{"compound": "Li2AgRuCl8", "space_group": "No. 10", "method": "DFT-r2SCAN", "volume per atom [Å3/atom]": 22.0}
{"compound": "Ti2PdN", "space_group": "No. 63", "method": "DFT-r2SCAN", "volume per atom [Å3/atom]": 12.7}
{"compound": "Fe3Pd3Pt2", "space_group": "Pmmm", "method": "DFT-r2SCAN", "volume per atom [Å3/atom]": 14.2}
{"compound": "MnTi4S8", "space_group": "C2/m", "method": "DFT-r2SCAN", "volume per atom [Å3/atom]": 19.0}
{"compound": "Pt2AuAl4", "space_group": "No. 12", "method": "DFT-r2SCAN", "volume per atom [Å3/atom]": 17.2}
{"compound": "Eu4Cd2TlPb", "space_group": "P4/mmm", "method": "DFT-r2SCAN", "volume per atom [Å3/atom]": 30.7}
{"compound": "CaLaPd", "space_group": "No. 14", "method": "DFT-r2SCAN", "volume per atom [Å3/atom]": 31.2}
{"compound": "CoPO4", "space_group": "No. 7", "method": "r2SCAN+U", "volume per atom [Å3/atom]": 14.4}